DFT results

At the r2SCAN level, MgB2S4O16 (space group #15) shows an elastic constant C44 of 23.1 GPa, an elastic constant C55 of 41.2 GPa, an elastic constant C66 of 27.2 GPa, an elastic constant C15 of -16.9 GPa, an elastic constant C25 of 0.4 GPa and an elastic constant C35 of -10.7 GPa.
According to r2SCAN, ScFe3Rh4 (space group P4/mmm) has an elastic constant C11 of 310 GPa, an elastic constant C12 of 119 GPa, an elastic constant C13 of 150 GPa, an elastic constant C33 of 267 GPa, an elastic constant C44 of 85.7 GPa and an elastic constant C66 of 67.3 GPa.
According to r2SCAN, Ti2TaW2Mo4 (space group #12) has an elastic constant C46 of 1.7 GPa.
According to r²SCAN+rVV10, Ca2LaIr (space group #63) has an elastic constant C11 of 79.5 GPa, an elastic constant C12 of 22.7 GPa, an elastic constant C13 of 22.9 GPa, an elastic constant C22 of 40.3 GPa, an elastic constant C23 of 13.9 GPa and an elastic constant C33 of 57.9 GPa.